{"compound": "W replacing Ga, with added F, close to the interface of the a-SiO2/a-InGaZnO4 heterostructure, model no. 2", "system": "in the amorphous InGaZnO4, 2.5 Å away from interface 1", "method": "HSE06", "remark": "one site in one model; includes a wider rearrangement of the stack; not checked against measurements", "ΔE_pass relative to F2 molecules, EF at mid-gap of a-InGaZnO4 (negative = exothermic) [eV]": -2.31, "passivation reaction energy with HF as source and 1/2 H2 as by-product, EF at mid-gap of amorphous InGaZnO4 (negative if exothermic) [eV]": 0.60}
{"compound": "free-standing Hf0.5Zr0.5O2 slab (parent phase: monoclinic P21/c, orientation: (111), cation layers: 5)", "system": "Hf/Zr in alternate layers, double-sided adsorption, 1 NH3 per side, cell area 49 Å²", "method": "r2SCAN+rVV10", "remark": "not checked against measurements", "effective coordination number in cation layer 1 from the surface, averaged over both faces": 5.9, "effective coordination number in cation layer 2 from the surface, averaged over both faces": 6.65, "effective coordination number in cation layer 3 from the surface, averaged over both faces": 6.7}
{"compound": "ordered Ge0.25Si0.75", "space_group": "P-4m2, No. 115", "system": "sodium atom occupying a germanium lattice site, ordered phase of the alloy", "method": "r²SCAN", "remark": "the spin is unsure", "N_unpaired (q = +1)": 2, "N_unpaired (q = 0)": 1, "local magnetic moment on the Na atom in charge state +1, within its PAW sphere [Bohr magnetons]": 0.02, "local magnetic moment on the Na atom in charge state 0, within its PAW sphere [Bohr magnetons]": 0.01}
{"compound": "the fcc Ir(111) / 12.1 Si atoms per nm² / fcc Ir(111) junction", "system": "listed from the bottom up, close-packed rows parallel, the two leads twinned", "method": "PBEsol", "remark": "the same calculation in r2SCAN missed its lab check; an idealized interface", "work of separation at the weakest cut [J/m²]": 4.04}
{"compound": "gas-phase dissociation tfac → CH3C(O)CHCCF3 + O", "system": "parent molecule: the neutral radical of the trifluoroacetylacetonato ligand", "method": "ωB97M-V//ωB97X-D3(BJ)", "remark": "not checked against measurements", "bond dissociation energy at 0 K [eV]": 5.52}
{"compound": "reaction H2* + Cl* → HCl* + H* on Si-terminated C49-TiSi2(021) (axes a < c < b)", "method": "harmonic transition-state theory on r2SCAN+rVV10//rev-vdW-DF2", "remark": "the same calculation in rev-vdW-DF2 missed its lab check on barriers", "lg(kf/s⁻¹) at 200 °C, site-normalised, unit coverages": -5.5, "lg(kf/s⁻¹) at 300 °C, site-normalised, unit coverages": -2.9, "lg(kf/s⁻¹) at 400 °C, site-normalised, unit coverages": -1.0, "log10 of the site-normalized backward rate constant in s⁻¹ at unit coverages, 300 °C": 7.1}
{"compound": "bare TiN(100)", "system": "C atom (bonded to 3 H and C) of intact adsorbed EtCOOH, coverage 0.86 per nm²", "method": "r2SCAN ΔSCF on r2SCAN+rVV10 geometries", "remark": "not checked against measurements; at best metastable, as a reacted form is lower; the hole is probably overscreened in this small cell; a charge-transfer final state, so the main line may lie higher", "binding-energy shift of the C 1s photoelectron peak, vacuum-referenced by adding the adsorbate-free surface's work function, relative to C attached to 3 H and one C in gas-phase propanoic acid [eV]": -1.40, "final-state (screening) part of the C 1s shift (relative to C bonded to 3 H and C in gaseous EtCOOH, after adding the adsorbate-free surface's work function) [eV]": -1.67}
{"compound": "Ga2Hf", "space_group": "I41/amd, No. 141", "system": "r2SCAN-optimized geometry", "method": "PBEsol", "ballistic-limit conductance per cross-sectional area, current crossing the (001) plane [×10¹⁵ S/m²]": 0.342, "ballistic-limit conductance per cross-sectional area, current crossing the (100) plane [×10¹⁵ S/m²]": 0.460, "ballistic-limit conductance per cross-sectional area, current crossing the (110) plane [×10¹⁵ S/m²]": 0.468, "ballistic-limit conductance per cross-sectional area, current crossing the (101) plane [×10¹⁵ S/m²]": 0.456, "ballistic-limit conductance per cross-sectional area, current crossing the (111) plane [×10¹⁵ S/m²]": 0.467}
{"compound": "reaction of adsorbed AlH3Cl with adsorbed MoO2Cl to form adsorbed MoHO2Cl and AlH2Cl on Mo(110)", "method": "harmonic transition-state theory on r2SCAN+rVV10//rev-vdW-DF2", "remark": "the same calculation in rev-vdW-DF2 missed its lab check on barriers; the barrier may be far too high, as the path may not begin at the reactant's lowest pose; the path may not begin at the reactant's pose; only an estimate, as no saddle converged", "log10 of the site-normalized backward rate constant in s⁻¹ at unit coverages, 300 °C": -0.9}
{"compound": "elementary step SiH4(ads) + F(ads) → SiH3(ads) + HF(ads) on the Si-terminated (110) surface of Mo3Si", "method": "harmonic transition-state theory on RPBE//rev-vdW-DF2", "lg(kf/s⁻¹) at 200 °C, site-normalised, unit coverages": -3.6, "lg(kf/s⁻¹) at 300 °C, site-normalised, unit coverages": -0.7, "lg(kf/s⁻¹) at 400 °C, site-normalised, unit coverages": 1.4, "log10 of the site-normalized backward rate constant in s⁻¹ at unit coverages, 300 °C": 8.0}
{"compound": "NH2-functionalized α-cristobalite SiO2(101) (4.9 groups nm⁻²)", "system": "reaction aniline → NHPh* + H* (by N-H scission, opening one of the surface's Si-O bonds), in-plane cell area 1.63 nm²", "method": "optB88-vdW//r2SCAN+rVV10", "remark": "r2SCAN+rVV10 missed its lab check on barriers; the slab has a lower form; the surface is metastable, as it has a lower form", "activation energy from the adsorbed state [eV]": 2.20, "TS energy relative to separated reactants [eV]": 1.38}
{"compound": "the aqueous equilibrium [Ta(C4H4O6)(OH)3(H2O)] ⇌ [Ta(C4H3O6)(OH)3]⁻ + H2O + H⁺", "system": "ligand, in any protonation state: L-tartrate", "method": "r2SCAN-D4/SMD//B3LYP-D4 with 12 explicit outer waters", "remark": "the same calculation in ωB97M-V/SMD missed its lab check; the method's mean absolute error on like measurements is 2.6 log units", "−log₁₀ Ka (T = 25 °C)": -1.7}
{"compound": "amorphous GeO2", "system": "reaction Ge-O + HF → Ge-F + H-O of one molecule with one Ge-O bond, at the bond with the lowest transition state found", "method": "PBE0-D3(BJ) on r2SCAN+rVV10 geometries", "remark": "barely checked against measurements; a learned potential made the glass; probably about 0.2 eV too low, to judge by coupled cluster on molecules; the attacked bond doesn't fully break", "Ea (from the molecule's lowest state next to the bond) [eV]": 0.49}
{"compound": "the gas-phase dissociative electron attachment e⁻ + SbO2F → SbO2 + F⁻", "method": "ωB97M-V//ωB97X-D3(BJ)", "remark": "not checked against measurements; unsure, as CCSD(T) disagrees", "minimum energy thermochemically required for the reaction at 0 K [eV]": 0.22}
{"compound": "gaseous AlMe(nBu)", "system": "name: butyl(methyl)aluminium", "method": "ωB97M-V//ωB97X-D3(BJ)", "√⟨r²⟩ of the orbital emptied upon vertical ionization [Å]": 1.9}
{"compound": "gas-phase formation of MoO2ClF and SiH2ClF from MoO2F2 and SiH2Cl2 via ligand exchange", "method": "CCSD(T)//ωB97X-D3(BJ)", "remark": "not checked against measurements; its basis overbinds saddles with such heavy atoms, so the barrier is probably too low", "activation enthalpy ΔH‡ at 298 K for the singlet pathway from isolated reactants [kJ/mol]": 38.2}